Q: What does r2SCAN give for BaPtZnIn (space group #160) (under uniaxial strain of +1.5% in the [0001] direction, other dimensions fixed)?
A: The lowest optical-branch frequency at the BZ center (negative for an imaginary mode) is 57.62 cm^-1.

Task: estimate the PET-OMat-S+D3(BJ) (machine-learned potential) result for Bi2S2Se (space group #166) (uniaxial [1-100] strain of -0.8%).
Answer: lowest optical-branch frequency at the BZ center (negative for an imaginary mode) 41.72 cm^-1

Task: estimate the PBEsol result for LaRhCo2 (space group #166).
Answer: lowest optical-branch frequency at the BZ center (negative for an imaginary mode) 65.01 cm^-1

Task: estimate the MACE-MPA-0 (machine-learned potential) result for Si5CGe4 (space group I-4m2) (at 6 GPa).
Answer: lowest optical-branch frequency at the BZ center (negative for an imaginary mode) 72.95 cm^-1